Computed values

HSE06 on r2SCAN geometries run on amorphous InGaZnO4, O atom (bonded to 1 In, 1 Ga and 2 Zn; 3.50 Å from the defect) at an O vacancy holding one H (charge -1; as H on metal; the missing O was bonded to 1 Ga and 3 Zn; nearest metals Zn at 1.8 Å, Zn at 1.9 Å, Zn at 2.0 Å, Ga at 3.0 Å and In at 3.3 Å) (remark: such values missed their lab check; a learned potential made the glass; it may ionize in a larger cell; metals trap two of the electrons, and in HSE06 such forms are almost never as stable as charge +1) finished: oxygen-17 quadrupolar coupling C_Q = -2.38 MHz
HISS run on SiO2 on a Si(001) substrate, Si dangling bond (backed by three Si, a model of the Pb1 centre) with added O near the interface, 0.7 Å from interface 2 on the Si side (remark: one site in one model; a lower structure may be missing; the passivant also bonds to other atoms; the defect moves or rebonds away from this site; a nearby site is lower; the same calculation in HSE06 missed its lab check) finished: Fermi energy relative to the Si VBM at which charge states +1 and 0 are equally stable = 0.46 eV
transition-state theory on RPBE//r2SCAN+rVV10 run on pristine TiN(100) surface, reaction BH3 → BH2* + H* (dissociative adsorption), periodic surface cell, 1.16 nm² (remark: r2SCAN+rVV10 missed its lab check on barriers; its electronic state is in doubt) finished: log10(k/s⁻¹) from the adsorbed state at 100 °C = -6.2, log10(k/s⁻¹) from the adsorbed state at 200 °C = -1.9, log10(k/s⁻¹) from the adsorbed state at 300 °C = 0.9, log10(k/s⁻¹) from the adsorbed state at 400 °C = 2.9
PBEsol run on tetragonal Hf0.5Zr0.5O2 in P42/nmc with Gd at 6.25% and Ce at 3.12% of the cation sites and O vacancies at 1.56% of the O sites for charge neutrality, relaxed lattice parameters and positions (zero stress), one Zr15Hf14Gd2CeO63 SQS, no configurational averaging (remark: not checked against measurements) finished: ⟨ε_∞⟩ = 5.41
r2SCAN+rVV10 run on H_P in free-standing monolayer phosphorene (remark: the carrier is lower when delocalised; such values missed their lab check) finished: (−/0) CTL above the VBM = 1.43 eV, (−/0) CTL below the CBM = -0.40 eV, ε(0/-1) − E_vac = -3.77 eV
PBEsol run on tetragonal Nb5O9Sr2 (P4/mmm, no. 123), DFT-r2SCAN optimised crystal structure finished: Fermi velocity averaged over the Fermi surface = 5.64 ×10⁵ m/s
ωB97M-V//ωB97X-D3(BJ) run on the gas-phase ion-pair formation e⁻ + MoO2Cl(OiPr) → MoO2(OiPr)⁺ + Cl⁻ + e⁻ (remark: not checked against measurements) finished: thermochemical threshold E_th(0 K) = 9.14 eV
r2SCAN-D4//PBE0-D3(BJ) run on gas-phase reaction SiMe2(OMe)2 + H2O → SiMe2(OH)(OMe) + MeOH (remark: not checked against measurements) finished: enthalpy of reaction at 298 K = 3.5 kJ/mol
HSE06 on r2SCAN+rVV10 geometries run on unsupported (010) nanosheet comprising 6 cationic layers of m-Hf0.5Zr0.5O2 (P21/c), alternating Hf/Zr layers, coverage of 3 H2O per 27 Å² surface cell on each side (remark: not checked against measurements; some molecules are loosely bound and turn easily; sensitive to the arrangement of H; the k-mesh can miss a band edge) finished: E_vac − E_VBM at the surface with the higher E_vac = 6.63 eV, ionization energy of the surface with the lower vacuum level = 6.54 eV, electron affinity E_ea of the termination with the higher vacuum energy = 1.11 eV, electron affinity (EA) on the lower-vacuum-level side = 1.02 eV, calculated VBM–CBM gap (counting any surface states) = 5.52 eV
transition-state theory with Eckart tunneling on r2SCAN-D4//ωB97X-D3(BJ) (ωB97X-V for some structures) run on addition WOF4(g) + NH3(g) → W(NH2)(OH)F4(g) (remark: not checked against measurements; may be far slower at low pressure) finished: log₁₀ of the rate coefficient in cm³ molecule⁻¹ s⁻¹ at 100 °C in the high-pressure limit = -26.4, log₁₀ of the rate coefficient in cm³ molecule⁻¹ s⁻¹ at 200 °C in the high-pressure limit = -23.6, log₁₀ of the rate coefficient in cm³ molecule⁻¹ s⁻¹ at 300 °C in the high-pressure limit = -21.7, log₁₀ of the rate coefficient in cm³ molecule⁻¹ s⁻¹ at 400 °C in the high-pressure limit = -20.4
rev-vdW-DF2 in Quantum ESPRESSO on VASP's geometries run on bilayer of H-MoSTe (Te-Mo-S from the bottom) on WSe2 midway between AbA BcB and AbA CaC stacking, sites labeled bottom to top, uppercase for anions and lowercase for cations, strained to the same lattice parameter (remark: not checked against measurements; sensitive to the choice of valence shells) finished: energy measured from that of the AbA BcB registry = 10.06 meV per unit cell
PBE0-D3(BJ) run on gas-phase reaction SiBr3CH3 → SiBr2CH2 + HBr finished: enthalpy of reaction at 298 K = 335.0 kJ/mol, reaction entropy at 298 K and 1 bar = 153 J/(mol K)